Q: What does r²SCAN+SOC give for CsRb3Br8 [Cm]?
A: The enthalpy of mixing ΔH_mix from the C2/m end members CsBr2 and RbBr2 is 2.791 meV per atom.

Q: What does r²SCAN+SOC give for monoclinic RbCs3Br8 [Cm, No. 8]?
A: The enthalpy of mixing ΔH_mix from the C2/m end members CsBr2 and RbBr2 is 2.382 meV per atom.

Task: estimate the r²SCAN+SOC result for monoclinic RbCsBr4 [C2/m, No. 12].
Answer: enthalpy of mixing ΔH_mix from the C2/m end members CsBr2 and RbBr2 2.935 meV per atom